Computed values

## clean amorphous HfO2 after replacing O with 2 Br at 2.5 nm⁻², recoil ejection of Hf from the surface, 0 K, 1.19 nm² cell, Hf kicked outward along the normal, 3 Hf-O and 4 Hf-Br bonds to the surface, 1.62 Å below the topmost atom
r²SCAN+rVV10 on r²SCAN geometries results
remark: not checked against measurements; a learned potential made the glass
energy required to fully detach neutral Hf without re-optimisation of any atomic positions: 21.87 eV

## zinc-blende BN, nickel substitutional on boron, charge 0, spin 3/2, about Td symmetry, nucleus: B with 4 N at 1.55 to 1.56 Å, 5.12 Å from the atom with the most spin, mean of 12 alike
r²SCAN on HSE06 geometries results
remark: in a test radical the isotropic part was over 25% off the all-electron value
isotropic ¹¹B hyperfine coupling constant: 0.27 MHz
¹¹B anisotropic hyperfine constant b (A∥ = a + 2b): 0.22 MHz